We ran TM on HfVW (space group P3m1) (keeping the TiVW lattice) and found that its mean density of states in a window of roughly ±0.2 eV centred on EF is 1.086 states/eV per atom and its average vF is 3.338 10⁵ m/s.
We ran r²SCAN on In4BiSb3 (space group P-43m) and found that its mean atomic volume is 36.1 Å³/atom.